Relaxed structures from a DFT study of these cases:
- MoCl5 adsorbed on a full inhibitor layer of diethyl sulfide (bound by Et2S → C2H5S* + C2H5*; 2.2 per nm²) on bare TiN(100)
- the reaction [C2H5S]* + MoCl5 → Cl* + [C2H5S]MoCl4* at a full inhibitor layer of diethyl sulfide (bound by Et2S → C2H5S* + C2H5*; 2.2 per nm²) on bare TiN(100)
- MoCl5 adsorbed on a full inhibitor layer of diethyl sulfide (bound by Et2S → C2H5S* + C2H5*; 2.2 per nm²), less one molecule per cell, on bare TiN(100)
- the reaction [C2H5S]* + MoCl5 → Cl* + [C2H5S]MoCl4* at a full inhibitor layer of diethyl sulfide (bound by Et2S → C2H5S* + C2H5*; 2.2 per nm²), less one molecule per cell, on bare TiN(100)

They can include metastable forms and reference structures, such as a clean host or a free molecule. Learned potentials proposed many of the starting structures, and made any amorphous part.

A slab (C16Cl5H40MoN80S4Ti80, net moment 2.5 μB), relaxed in r2SCAN+rVV10 with the first 80 atoms held:
226
Lattice="13.3585 0 0 0 13.3585 0 0 0 27.5" pbc="T T F"
N 0 0 6
N 6.679 0 6
Ti 4.676 0.668 6
Ti 11.355 0.668 6
N 2.672 1.336 6
N 9.351 1.336 6
Ti 0.668 2.004 6
Ti 7.347 2.004 6
N 5.343 2.672 6
N 12.023 2.672 6
Ti 3.34 3.34 6
Ti 10.019 3.34 6
N 1.336 4.008 6
N 8.015 4.008 6
Ti 6.011 4.676 6
Ti 12.691 4.676 6
N 4.008 5.343 6
N 10.687 5.343 6
Ti 2.004 6.011 6
Ti 8.683 6.011 6
N 0 6.679 6
N 6.679 6.679 6
Ti 4.676 7.347 6
Ti 11.355 7.347 6
N 2.672 8.015 6
N 9.351 8.015 6
Ti 0.668 8.683 6
Ti 7.347 8.683 6
N 5.343 9.351 6
N 12.023 9.351 6
Ti 3.34 10.019 6
Ti 10.019 10.019 6
N 1.336 10.687 6
N 8.015 10.687 6
Ti 6.011 11.355 6
Ti 12.691 11.355 6
N 4.008 12.023 6
N 10.687 12.023 6
Ti 2.004 12.691 6
Ti 8.683 12.691 6
Ti 0 0 8.112
Ti 6.679 0 8.112
N 4.676 0.668 8.112
N 11.355 0.668 8.112
Ti 2.672 1.336 8.112
Ti 9.351 1.336 8.112
N 0.668 2.004 8.112
N 7.347 2.004 8.112
Ti 5.343 2.672 8.112
Ti 12.023 2.672 8.112
N 3.34 3.34 8.112
N 10.019 3.34 8.112
Ti 1.336 4.008 8.112
Ti 8.015 4.008 8.112
N 6.011 4.676 8.112
N 12.691 4.676 8.112
Ti 4.008 5.343 8.112
Ti 10.687 5.343 8.112
N 2.004 6.011 8.112
N 8.683 6.011 8.112
Ti 0 6.679 8.112
Ti 6.679 6.679 8.112
N 4.676 7.347 8.112
N 11.355 7.347 8.112
Ti 2.672 8.015 8.112
Ti 9.351 8.015 8.112
N 0.668 8.683 8.112
N 7.347 8.683 8.112
Ti 5.343 9.351 8.112
Ti 12.023 9.351 8.112
N 3.34 10.019 8.112
N 10.019 10.019 8.112
Ti 1.336 10.687 8.112
Ti 8.015 10.687 8.112
N 6.011 11.355 8.112
N 12.691 11.355 8.112
Ti 4.008 12.023 8.112
Ti 10.687 12.023 8.112
N 2.004 12.691 8.112
N 8.683 12.691 8.112
N 6.673 0.002 10.245
Ti 4.699 0.631 10.227
Ti 11.35 0.683 10.218
N 2.679 1.328 10.239
Ti 0.651 1.992 10.202
Ti 7.323 1.998 10.232
Ti 3.362 3.346 10.211
Ti 10.03 3.365 10.242
N 1.331 4.016 10.241
Ti 6.029 4.697 10.233
Ti 12.645 4.663 10.227
N 10.691 5.347 10.244
Ti 2.034 6.038 10.223
Ti 8.714 5.993 10.239
N 0.004 6.673 10.242
Ti 4.654 7.338 10.239
Ti 11.352 7.342 10.237
N 2.679 8.022 10.237
N 9.35 8.011 10.246
Ti 0.69 8.682 10.224
Ti 7.348 8.691 10.24
Ti 3.337 10.018 10.244
Ti 10.008 10.011 10.218
Ti 6.004 11.375 10.241
Ti 12.694 11.356 10.211
N 4.002 12.017 10.243
N 10.672 12.025 10.239
Ti 2.014 12.669 10.232
Ti 8.622 12.669 10.22
N 13.356 0.001 10.259
N 9.339 1.337 10.25
N 5.341 2.674 10.27
N 12.017 2.665 10.274
N 8.019 4.002 10.261
N 4.016 5.34 10.259
N 6.688 6.685 10.268
N 12.026 9.348 10.261
N 5.343 9.352 10.259
N 1.332 10.683 10.265
N 8.005 10.679 10.257
Ti 2.674 1.315 12.228
N 0.722 2.032 12.228
Ti 1.341 4.008 12.215
Ti 0.002 6.683 12.23
Ti 10.678 12.016 12.221
N 11.283 0.634 12.274
Ti 9.332 1.321 12.253
N 7.333 2.007 12.286
Ti 5.32 2.714 12.333
N 3.289 3.309 12.254
N 6.045 4.689 12.282
N 8.711 6.012 12.32
N 4.671 7.34 12.346
Ti 9.371 8.019 12.258
N 0.69 8.639 12.283
N 7.349 8.674 12.308
Ti 5.338 9.336 12.272
N 3.332 10.028 12.324
N 10.034 10.015 12.308
Ti 1.289 10.682 12.312
N 12.671 11.412 12.267
N 1.977 12.693 12.343
N 8.674 12.68 12.301
Ti 13.343 0.032 12.374
N 4.669 0.671 12.356
Ti 12.034 2.62 12.384
N 10.041 3.324 12.379
Ti 8.025 4.007 12.38
N 12.704 4.664 12.369
Ti 4.015 5.333 12.357
N 2.005 6.005 12.373
Ti 6.688 6.672 12.385
N 11.373 7.37 12.354
Ti 12.034 9.377 12.409
N 5.998 11.357 12.372
Ti 6.663 0.016 12.538
Ti 2.676 7.999 12.548
Ti 8.016 10.678 12.508
Ti 10.713 5.328 12.59
Ti 3.987 12.005 12.554
H 8.961 1.332 14.466
S 13.001 1.353 14.506
C 7.005 0.316 14.61
S 4.547 4.154 14.605
H 8.85 8.189 14.562
C 2.8 8.347 14.628
H 4.666 9.523 14.552
S 12.78 10.11 14.628
H 2.458 0.543 14.71
C 10.834 5.553 14.691
C 3.749 12.152 14.66
H 2.635 2.744 14.831
Cl 7.997 3.762 14.784
H 1.618 5.05 14.792
Cl 6.798 6.765 14.808
H 2.022 9.106 14.782
H 10.222 9.324 14.831
S 8.129 10.476 14.842
H 6.379 1.174 14.887
H 11.479 6.418 14.886
H 2.973 11.418 14.919
H 4.18 0.89 15.045
H 9.814 5.852 14.968
H 9.014 12.992 15.028
C 8.431 0.554 15.06
H 2.466 7.436 15.142
H 4.68 11.795 15.116
H 6.597 12.802 15.135
H 11.26 13.151 15.08
C 3.376 0.165 15.19
H 0.166 7.899 15.23
C 4.126 8.805 15.203
C 9.217 9.047 15.156
H 10.685 3.475 15.312
H 12.329 4.115 15.338
H 4.788 7.967 15.385
C 3.045 3.543 15.452
C 11.283 4.364 15.527
C 11.821 0.546 15.64
C 1.997 4.603 15.721
C 12.95 8.676 15.748
H 11.948 8.282 15.926
H 11.115 1.306 15.981
H 8.488 0.966 16.074
H 4.018 9.348 16.148
H 1.154 4.15 16.247
H 3.144 0.165 16.262
Mo 6.305 4.793 16.301
H 2.402 5.409 16.333
H 3.402 3.088 16.377
H 13.266 12.521 16.46
H 11.17 4.562 16.599
C 9.201 8.649 16.62
H 9.796 7.746 16.775
C 12.553 13.268 16.809
H 1.255 9.469 16.888
H 8.189 8.429 16.958
C 0.256 9.065 17.056
H 9.608 9.456 17.233
Cl 5.944 2.73 17.294
H 13.09 0.662 17.388
Cl 4.761 6.026 17.511
H 11.836 12.774 17.47
H 13.023 9.818 17.579
Cl 8.089 5.393 17.695
H 0.347 8.191 17.706

A slab (C16Cl5H40MoN80S4Ti80, net moment 2.5 μB), relaxed in r2SCAN+rVV10 with the first 80 atoms held:
226
Lattice="13.3585 0 0 0 13.3585 0 0 0 27.5" pbc="T T F"
N 0 0 6
N 6.679 0 6
Ti 4.676 0.668 6
Ti 11.355 0.668 6
N 2.672 1.336 6
N 9.351 1.336 6
Ti 0.668 2.004 6
Ti 7.347 2.004 6
N 5.343 2.672 6
N 12.023 2.672 6
Ti 3.34 3.34 6
Ti 10.019 3.34 6
N 1.336 4.008 6
N 8.015 4.008 6
Ti 6.011 4.676 6
Ti 12.691 4.676 6
N 4.008 5.343 6
N 10.687 5.343 6
Ti 2.004 6.011 6
Ti 8.683 6.011 6
N 0 6.679 6
N 6.679 6.679 6
Ti 4.676 7.347 6
Ti 11.355 7.347 6
N 2.672 8.015 6
N 9.351 8.015 6
Ti 0.668 8.683 6
Ti 7.347 8.683 6
N 5.343 9.351 6
N 12.023 9.351 6
Ti 3.34 10.019 6
Ti 10.019 10.019 6
N 1.336 10.687 6
N 8.015 10.687 6
Ti 6.011 11.355 6
Ti 12.691 11.355 6
N 4.008 12.023 6
N 10.687 12.023 6
Ti 2.004 12.691 6
Ti 8.683 12.691 6
Ti 0 0 8.112
Ti 6.679 0 8.112
N 4.676 0.668 8.112
N 11.355 0.668 8.112
Ti 2.672 1.336 8.112
Ti 9.351 1.336 8.112
N 0.668 2.004 8.112
N 7.347 2.004 8.112
Ti 5.343 2.672 8.112
Ti 12.023 2.672 8.112
N 3.34 3.34 8.112
N 10.019 3.34 8.112
Ti 1.336 4.008 8.112
Ti 8.015 4.008 8.112
N 6.011 4.676 8.112
N 12.691 4.676 8.112
Ti 4.008 5.343 8.112
Ti 10.687 5.343 8.112
N 2.004 6.011 8.112
N 8.683 6.011 8.112
Ti 0 6.679 8.112
Ti 6.679 6.679 8.112
N 4.676 7.347 8.112
N 11.355 7.347 8.112
Ti 2.672 8.015 8.112
Ti 9.351 8.015 8.112
N 0.668 8.683 8.112
N 7.347 8.683 8.112
Ti 5.343 9.351 8.112
Ti 12.023 9.351 8.112
N 3.34 10.019 8.112
N 10.019 10.019 8.112
Ti 1.336 10.687 8.112
Ti 8.015 10.687 8.112
N 6.011 11.355 8.112
N 12.691 11.355 8.112
Ti 4.008 12.023 8.112
Ti 10.687 12.023 8.112
N 2.004 12.691 8.112
N 8.683 12.691 8.112
N 6.673 0.002 10.245
Ti 4.699 0.631 10.227
Ti 11.35 0.683 10.217
N 2.679 1.328 10.239
Ti 0.651 1.992 10.202
Ti 7.323 1.998 10.231
Ti 3.362 3.346 10.211
Ti 10.03 3.366 10.242
N 1.332 4.015 10.241
Ti 6.029 4.698 10.233
Ti 12.646 4.663 10.227
N 10.691 5.346 10.243
Ti 2.033 6.037 10.223
Ti 8.714 5.993 10.239
N 0.004 6.673 10.242
Ti 4.655 7.339 10.239
Ti 11.352 7.342 10.237
N 2.679 8.022 10.238
N 9.35 8.011 10.246
Ti 0.689 8.683 10.225
Ti 7.348 8.691 10.24
Ti 3.337 10.018 10.244
Ti 10.007 10.012 10.218
Ti 6.005 11.374 10.242
Ti 12.694 11.357 10.211
N 4.002 12.017 10.244
N 10.672 12.025 10.239
Ti 2.013 12.668 10.232
Ti 8.622 12.67 10.22
N 13.356 0.001 10.259
N 9.339 1.337 10.25
N 5.341 2.674 10.27
N 12.017 2.665 10.275
N 8.019 4.002 10.261
N 4.016 5.341 10.259
N 6.688 6.685 10.268
N 12.026 9.348 10.262
N 5.343 9.352 10.26
N 1.332 10.683 10.267
N 8.005 10.68 10.257
Ti 2.674 1.315 12.229
N 0.722 2.032 12.228
Ti 1.341 4.007 12.215
Ti 0.002 6.684 12.231
Ti 10.677 12.017 12.219
N 11.283 0.634 12.273
Ti 9.332 1.321 12.253
N 7.334 2.007 12.285
Ti 5.32 2.714 12.333
N 3.289 3.309 12.254
N 6.046 4.69 12.281
N 8.713 6.011 12.318
N 4.673 7.339 12.345
Ti 9.372 8.019 12.257
N 0.691 8.637 12.283
N 7.349 8.674 12.305
Ti 5.337 9.335 12.275
N 3.33 10.03 12.322
N 10.033 10.016 12.312
Ti 1.286 10.681 12.317
N 12.67 11.414 12.265
N 1.976 12.693 12.343
N 8.674 12.68 12.3
Ti 13.342 0.032 12.374
N 4.669 0.672 12.355
Ti 12.034 2.621 12.384
N 10.041 3.324 12.38
Ti 8.025 4.006 12.381
N 12.704 4.664 12.369
Ti 4.015 5.334 12.357
N 2.006 6.006 12.374
Ti 6.69 6.672 12.383
N 11.373 7.37 12.354
Ti 12.033 9.378 12.404
N 5.998 11.357 12.373
Ti 6.663 0.016 12.538
Ti 2.676 7.999 12.543
Ti 8.015 10.676 12.509
Ti 10.713 5.328 12.59
Ti 3.986 12.006 12.552
H 8.963 1.328 14.467
S 13.001 1.353 14.506
H 4.671 9.554 14.52
C 7.002 0.319 14.61
S 4.547 4.159 14.604
H 8.893 8.202 14.576
C 2.826 8.348 14.623
S 12.803 10.111 14.619
H 2.458 0.553 14.695
C 10.831 5.552 14.691
C 3.747 12.16 14.657
H 2.634 2.75 14.829
Cl 7.995 3.761 14.785
H 1.618 5.056 14.793
Cl 6.821 6.766 14.803
H 2.043 9.099 14.789
S 8.107 10.471 14.843
H 6.38 1.18 14.887
H 11.476 6.417 14.885
H 10.229 9.373 14.86
H 2.971 11.426 14.919
H 4.179 0.898 15.04
H 9.811 5.853 14.971
H 9.008 12.988 15.027
C 8.429 0.552 15.06
H 2.513 7.434 15.144
H 4.678 11.806 15.116
H 6.591 12.807 15.136
H 11.256 13.156 15.079
C 3.373 0.175 15.182
H 0.205 7.9 15.198
C 4.155 8.822 15.175
C 9.228 9.07 15.173
H 10.683 3.474 15.312
H 12.327 4.115 15.337
H 4.832 7.993 15.342
C 3.045 3.549 15.451
C 11.28 4.363 15.527
C 11.819 0.549 15.64
C 1.997 4.609 15.721
C 12.978 8.664 15.722
H 11.978 8.259 15.887
H 11.116 1.31 15.982
H 8.488 0.962 16.075
H 4.058 9.361 16.124
H 1.155 4.156 16.248
H 3.132 0.178 16.252
Mo 6.305 4.803 16.298
H 2.403 5.415 16.333
H 3.403 3.093 16.376
H 13.26 12.517 16.459
H 11.168 4.561 16.599
C 9.203 8.676 16.638
H 9.836 7.801 16.805
C 12.55 13.268 16.809
H 1.263 9.463 16.889
H 8.197 8.412 16.959
C 0.27 9.039 17.042
Cl 5.941 2.745 17.3
H 9.564 9.501 17.255
H 13.092 0.659 17.386
Cl 4.763 6.051 17.495
H 11.832 12.778 17.471
H 13.022 9.772 17.576
Cl 8.093 5.4 17.69
H 0.373 8.155 17.675

A slab (C16Cl5H40MoN80S4Ti80, net moment 2.5 μB), relaxed in r2SCAN+rVV10 with the first 80 atoms held:
226
Lattice="13.3585 0 0 0 13.3585 0 0 0 27.5" pbc="T T F"
N 0 0 6
N 6.679 0 6
Ti 4.676 0.668 6
Ti 11.355 0.668 6
N 2.672 1.336 6
N 9.351 1.336 6
Ti 0.668 2.004 6
Ti 7.347 2.004 6
N 5.343 2.672 6
N 12.023 2.672 6
Ti 3.34 3.34 6
Ti 10.019 3.34 6
N 1.336 4.008 6
N 8.015 4.008 6
Ti 6.011 4.676 6
Ti 12.691 4.676 6
N 4.008 5.343 6
N 10.687 5.343 6
Ti 2.004 6.011 6
Ti 8.683 6.011 6
N 0 6.679 6
N 6.679 6.679 6
Ti 4.676 7.347 6
Ti 11.355 7.347 6
N 2.672 8.015 6
N 9.351 8.015 6
Ti 0.668 8.683 6
Ti 7.347 8.683 6
N 5.343 9.351 6
N 12.023 9.351 6
Ti 3.34 10.019 6
Ti 10.019 10.019 6
N 1.336 10.687 6
N 8.015 10.687 6
Ti 6.011 11.355 6
Ti 12.691 11.355 6
N 4.008 12.023 6
N 10.687 12.023 6
Ti 2.004 12.691 6
Ti 8.683 12.691 6
Ti 0 0 8.112
Ti 6.679 0 8.112
N 4.676 0.668 8.112
N 11.355 0.668 8.112
Ti 2.672 1.336 8.112
Ti 9.351 1.336 8.112
N 0.668 2.004 8.112
N 7.347 2.004 8.112
Ti 5.343 2.672 8.112
Ti 12.023 2.672 8.112
N 3.34 3.34 8.112
N 10.019 3.34 8.112
Ti 1.336 4.008 8.112
Ti 8.015 4.008 8.112
N 6.011 4.676 8.112
N 12.691 4.676 8.112
Ti 4.008 5.343 8.112
Ti 10.687 5.343 8.112
N 2.004 6.011 8.112
N 8.683 6.011 8.112
Ti 0 6.679 8.112
Ti 6.679 6.679 8.112
N 4.676 7.347 8.112
N 11.355 7.347 8.112
Ti 2.672 8.015 8.112
Ti 9.351 8.015 8.112
N 0.668 8.683 8.112
N 7.347 8.683 8.112
Ti 5.343 9.351 8.112
Ti 12.023 9.351 8.112
N 3.34 10.019 8.112
N 10.019 10.019 8.112
Ti 1.336 10.687 8.112
Ti 8.015 10.687 8.112
N 6.011 11.355 8.112
N 12.691 11.355 8.112
Ti 4.008 12.023 8.112
Ti 10.687 12.023 8.112
N 2.004 12.691 8.112
N 8.683 12.691 8.112
N 6.672 0.001 10.244
Ti 4.699 0.63 10.228
Ti 11.348 0.682 10.215
N 2.679 1.327 10.238
N 9.338 1.337 10.248
Ti 0.654 1.993 10.199
Ti 7.323 1.997 10.232
Ti 3.363 3.344 10.208
Ti 10.026 3.364 10.236
N 1.334 4.016 10.239
Ti 6.032 4.696 10.23
Ti 12.649 4.666 10.222
N 10.691 5.347 10.246
Ti 2.028 6.04 10.227
Ti 8.711 5.996 10.235
N 0.004 6.675 10.246
Ti 4.657 7.341 10.232
Ti 11.356 7.338 10.239
N 2.68 8.021 10.246
N 9.352 8.012 10.246
Ti 0.692 8.684 10.237
Ti 7.347 8.693 10.241
Ti 10.008 10.013 10.222
Ti 6.005 11.372 10.243
Ti 12.703 11.36 10.206
N 10.672 12.026 10.238
Ti 2.009 12.665 10.236
Ti 8.62 12.669 10.219
N 13.355 0.005 10.262
N 5.342 2.673 10.267
N 12.017 2.667 10.265
N 8.018 4.002 10.26
N 4.016 5.341 10.256
N 6.689 6.686 10.265
N 12.028 9.349 10.274
N 5.34 9.353 10.258
Ti 3.328 10.018 10.254
N 1.331 10.682 10.276
N 8.005 10.68 10.258
N 4 12.016 10.253
Ti 2.675 1.319 12.233
N 0.723 2.031 12.223
Ti 1.343 4.007 12.212
N 12.658 11.425 12.224
Ti 10.674 12.018 12.217
N 11.283 0.636 12.275
N 4.674 0.675 12.339
Ti 9.332 1.324 12.25
N 7.333 2.008 12.29
Ti 5.323 2.711 12.329
N 3.292 3.31 12.255
N 6.047 4.69 12.283
N 12.705 4.657 12.338
Ti 4.023 5.323 12.349
N 8.711 6.014 12.325
Ti 13.356 6.681 12.253
N 4.689 7.334 12.299
N 11.367 7.37 12.349
Ti 9.374 8.019 12.256
N 0.697 8.631 12.313
N 7.35 8.676 12.307
Ti 5.338 9.343 12.276
N 10.039 10.019 12.322
N 1.965 12.697 12.337
N 8.672 12.68 12.301
Ti 13.333 0.052 12.373
Ti 12.032 2.635 12.377
N 10.037 3.322 12.365
Ti 8.021 4.006 12.383
N 2.006 5.999 12.367
Ti 6.689 6.676 12.385
Ti 12.041 9.38 12.382
N 3.323 10.027 12.362
Ti 1.277 10.68 12.373
N 5.994 11.356 12.382
Ti 6.66 0.01 12.534
Ti 10.697 5.324 12.541
Ti 2.682 7.994 12.545
Ti 8.023 10.672 12.51
Ti 3.981 12.011 12.537
H 2.43 0.728 14.534
H 8.911 1.335 14.465
S 12.937 1.515 14.508
H 5.153 8.896 14.483
C 6.969 0.303 14.611
S 4.556 4.172 14.614
C 10.969 5.446 14.643
H 13.052 6.13 14.614
C 3.159 7.957 14.616
H 8.945 8.183 14.585
S 13.024 10.405 14.55
C 3.687 12.315 14.631
H 2.611 2.82 14.841
Cl 8.05 3.801 14.79
H 1.717 5.182 14.801
Cl 6.745 6.805 14.808
H 3.471 6.929 14.829
H 10.289 9.357 14.826
S 8.164 10.46 14.85
H 4.149 1.059 14.94
H 6.334 1.152 14.895
H 2.869 11.632 14.892
H 11.122 4.407 14.966
H 11.85 7.391 14.961
H 8.981 12.997 15.028
H 11.123 0.06 15.089
C 3.325 0.357 15.073
C 8.392 0.554 15.062
H 10.012 5.76 15.078
C 12.09 6.34 15.125
C 4.227 8.92 15.096
H 3.875 9.945 15.123
H 4.587 11.964 15.15
H 6.572 12.779 15.126
H 2.233 8.119 15.178
C 9.293 9.061 15.165
C 3.042 3.602 15.468
C 11.677 0.829 15.633
H 0.391 8.356 15.602
C 2.014 4.684 15.73
H 10.979 1.63 15.887
C 0.036 9.317 15.972
H 3.023 0.42 16.126
H 8.447 0.966 16.076
H 4.612 8.658 16.088
H 1.124 4.231 16.174
H 12.323 6.221 16.191
Mo 6.326 4.818 16.3
H 3.387 3.135 16.392
H 2.399 5.449 16.403
H 1.986 10.146 16.429
H 12.439 9.137 16.473
C 9.307 8.677 16.632
H 13.038 12.823 16.594
H 9.969 7.823 16.794
C 12.328 0.244 16.873
C 1.037 9.943 16.926
H 8.314 8.389 16.975
H 9.656 9.517 17.236
Cl 5.976 2.747 17.284
H 0.66 10.881 17.334
H 12.859 1.011 17.437
Cl 4.782 6.033 17.535
H 11.568 13.162 17.522
Cl 8.107 5.446 17.679
H 1.233 9.264 17.759

A slab (C16H40N80S4Ti80), relaxed in r2SCAN+rVV10 with the first 80 atoms held:
220
Lattice="13.3585 0 0 0 13.3585 0 0 0 25" pbc="T T F"
N 0 0 6
N 6.679 0 6
Ti 4.676 0.668 6
Ti 11.355 0.668 6
N 2.672 1.336 6
N 9.351 1.336 6
Ti 0.668 2.004 6
Ti 7.347 2.004 6
N 5.343 2.672 6
N 12.023 2.672 6
Ti 3.34 3.34 6
Ti 10.019 3.34 6
N 1.336 4.008 6
N 8.015 4.008 6
Ti 6.011 4.676 6
Ti 12.691 4.676 6
N 4.008 5.343 6
N 10.687 5.343 6
Ti 2.004 6.011 6
Ti 8.683 6.011 6
N 0 6.679 6
N 6.679 6.679 6
Ti 4.676 7.347 6
Ti 11.355 7.347 6
N 2.672 8.015 6
N 9.351 8.015 6
Ti 0.668 8.683 6
Ti 7.347 8.683 6
N 5.343 9.351 6
N 12.023 9.351 6
Ti 3.34 10.019 6
Ti 10.019 10.019 6
N 1.336 10.687 6
N 8.015 10.687 6
Ti 6.011 11.355 6
Ti 12.691 11.355 6
N 4.008 12.023 6
N 10.687 12.023 6
Ti 2.004 12.691 6
Ti 8.683 12.691 6
Ti 0 0 8.112
Ti 6.679 0 8.112
N 4.676 0.668 8.112
N 11.355 0.668 8.112
Ti 2.672 1.336 8.112
Ti 9.351 1.336 8.112
N 0.668 2.004 8.112
N 7.347 2.004 8.112
Ti 5.343 2.672 8.112
Ti 12.023 2.672 8.112
N 3.34 3.34 8.112
N 10.019 3.34 8.112
Ti 1.336 4.008 8.112
Ti 8.015 4.008 8.112
N 6.011 4.676 8.112
N 12.691 4.676 8.112
Ti 4.008 5.343 8.112
Ti 10.687 5.343 8.112
N 2.004 6.011 8.112
N 8.683 6.011 8.112
Ti 0 6.679 8.112
Ti 6.679 6.679 8.112
N 4.676 7.347 8.112
N 11.355 7.347 8.112
Ti 2.672 8.015 8.112
Ti 9.351 8.015 8.112
N 0.668 8.683 8.112
N 7.347 8.683 8.112
Ti 5.343 9.351 8.112
Ti 12.023 9.351 8.112
N 3.34 10.019 8.112
N 10.019 10.019 8.112
Ti 1.336 10.687 8.112
Ti 8.015 10.687 8.112
N 6.011 11.355 8.112
N 12.691 11.355 8.112
Ti 4.008 12.023 8.112
Ti 10.687 12.023 8.112
N 2.004 12.691 8.112
N 8.683 12.691 8.112
Ti 4.697 0.638 10.234
Ti 11.349 0.677 10.218
N 2.676 1.326 10.24
N 9.337 1.335 10.248
Ti 0.647 1.992 10.2
Ti 7.316 1.982 10.225
Ti 3.362 3.343 10.207
Ti 10.047 3.355 10.231
N 1.331 4.014 10.239
N 8.02 4.003 10.24
Ti 5.998 4.677 10.204
Ti 12.646 4.669 10.227
N 10.694 5.347 10.245
Ti 2.034 6.031 10.23
Ti 8.736 6.01 10.221
N 6.689 6.688 10.242
Ti 4.638 7.343 10.224
Ti 11.357 7.341 10.244
N 2.677 8.021 10.249
N 9.355 8.017 10.245
Ti 0.695 8.682 10.237
Ti 7.358 8.721 10.228
Ti 10.015 10.009 10.226
Ti 5.998 11.381 10.248
Ti 12.701 11.361 10.21
N 4.001 12.018 10.246
N 10.672 12.025 10.242
Ti 2.013 12.662 10.235
Ti 8.624 12.666 10.227
N 6.672 0.002 10.253
N 13.357 0.002 10.26
N 5.339 2.668 10.269
N 12.021 2.664 10.268
N 4.011 5.339 10.259
N 0.007 6.674 10.25
N 12.031 9.348 10.273
N 5.342 9.354 10.252
Ti 3.332 10.022 10.251
N 1.331 10.681 10.275
N 8.007 10.686 10.265
Ti 2.675 1.319 12.222
Ti 9.329 1.332 12.246
N 0.717 2.032 12.229
Ti 1.339 4.006 12.209
Ti 8.032 4.016 12.22
Ti 6.691 6.678 12.21
N 12.664 11.419 12.238
Ti 10.677 12.018 12.225
N 11.286 0.64 12.282
N 7.337 2.04 12.323
N 3.285 3.306 12.253
N 6.073 4.702 12.257
Ti 0.001 6.679 12.252
N 4.699 7.324 12.329
Ti 9.368 8.014 12.26
N 0.698 8.632 12.31
N 7.341 8.664 12.331
Ti 5.348 9.338 12.261
N 3.335 10.023 12.335
N 10.04 10.017 12.324
N 8.672 12.69 12.327
Ti 13.339 0.045 12.375
N 4.66 0.672 12.366
Ti 12.032 2.627 12.368
Ti 5.332 2.733 12.361
N 10.017 3.323 12.383
N 12.705 4.657 12.356
Ti 4.031 5.31 12.371
N 2.012 5.994 12.389
N 8.686 6.013 12.362
N 11.37 7.361 12.368
Ti 12.04 9.374 12.385
Ti 1.277 10.681 12.357
N 5.996 11.355 12.374
N 1.978 12.695 12.363
Ti 6.654 0.018 12.519
Ti 10.694 5.32 12.519
Ti 2.692 7.987 12.523
Ti 8.021 10.682 12.487
Ti 3.978 12.001 12.561
S 13.004 1.404 14.529
H 8.699 1.615 14.54
C 6.901 0.356 14.624
S 4.767 4.15 14.559
H 8.584 8.133 14.557
C 3.031 8.215 14.627
H 4.902 9.373 14.563
S 12.964 10.347 14.574
C 10.854 5.334 14.662
C 3.788 12.023 14.683
H 2.791 2.793 14.782
H 12.95 5.925 14.78
H 10.097 9.081 14.762
H 2.372 0.298 14.93
H 6.185 1.144 14.887
H 2.373 9.051 14.886
S 8.158 10.49 14.868
H 3.062 11.238 14.928
H 11.036 0.129 15.043
H 10.998 4.287 14.956
H 1.972 5.158 15.021
H 11.801 7.253 15.005
H 5.104 7.647 14.969
H 8.981 13.259 14.987
C 8.291 0.74 15.09
H 4.077 0.78 15.069
H 9.887 5.648 15.077
H 2.646 7.33 15.147
C 4.447 8.512 15.093
C 9.076 8.938 15.135
H 4.754 11.695 15.087
H 6.579 12.803 15.141
C 11.973 6.197 15.219
C 3.36 13.346 15.296
C 3.304 3.503 15.439
C 11.83 0.577 15.647
H 0.472 8.345 15.629
C 2.34 4.588 15.881
C 13.321 9.242 15.985
H 8.329 1.058 16.139
H 4.505 8.818 16.145
H 12.378 13.11 16.108
H 10.688 2.325 16.222
H 3.672 2.931 16.293
H 12.113 6.104 16.304
H 1.48 4.145 16.389
H 12.358 8.933 16.398
H 3.273 13.304 16.389
H 2.821 5.297 16.557
C 9.109 8.53 16.599
H 1.745 10.29 16.637
C 11.263 1.523 16.689
H 9.685 7.61 16.724
H 8.1 8.364 16.98
C 0.785 9.962 17.04
H 9.573 9.315 17.198
H 12.063 1.98 17.274
H 10.602 0.984 17.372
H 0.258 10.845 17.407
H 0.981 9.3 17.887
